Computed values

HSE06 hybrid DFT run on CsRuOsO6 [Imma] finished: calculated E_gap = 0.33 eV
HSE06 hybrid DFT run on BaP3Pd2 [P21/c] finished: calculated E_gap = 0.28 eV
HSE06 hybrid DFT run on Ge2O5Sr [Cmce] finished: calculated E_gap = 4.12 eV
HSE06 hybrid DFT run on cubic CaF3K finished: calculated E_gap = 8.37 eV; vs expt.: CaF3K (Pnma): band gap 10.86 eV